crystal, system, functional, remark, "EB(B 1s) (adsorbate-free surface E_vac = 0, calibrated to one experimental line) [eV]"
(001)-oriented monoclinic HfO2 after surface hydroxylation (7.6 × 10¹⁴ OH/cm² in bridging sites), "B atom (in B2H6; bonded to 3 H, and to O of the surface) of reacted B2H6 (rearranged), coverage 0.95 per nm²", HSE06 ΔSCF on r²SCAN+rVV10 geometries, "its lab check passed, but had no case like this; other products may be lower", 194.83